Simulation summary

When orthorhombic HfNbTi2O8 (010) (space group Cmmm) (10.0 Å film) is calculated with HISS, the IP is 6.08 eV.
We ran HLE16 on monoclinic RbKSe5 (010) (space group Cm) (21.0 Å film) (remark: doubtful: the cells may differ in a second way, such as a distortion that only some of them made, so their differences needn't come from the stated change) and found that its IP is 5.60 eV.
We ran optB88-vdW on orthorhombic AgInSe2 (100) (space group Pna2_1) (3.7 Å film) and found that its IP is 5.91 eV.
When a neutral vacancy on the selenium sublattice (V_Se) (next to 3 Sb) in a sheet of InSbSSe2 (35-atom cell) is calculated with HSE12 (remark: doubtful), the IP is 5.70 eV.